- Ti3Co2NiSi3 (space group Cm): SevenNet-0 (machine-learned potential) ΔH_f -0.52 eV/atom
- SrGd2Sc2O7 (space group I4/mmm): PBE+U ΔH_f -3.70 eV/atom
- tetragonal Co1 Ir1 Y2 (space group P4/mmm, tetragonal): revTPSS ΔH_f -0.42 eV/atom
- orthorhombic Cd2 Hg3 S4 Se1 (space group Imm2, orthorhombic): r²SCAN ΔH_f -0.43 eV/atom